Within DFT-r2SCAN, Ti2AlSi2 (No. 127) is found to have a Si quadrupolar asymmetry parameter ηQ of 0.02.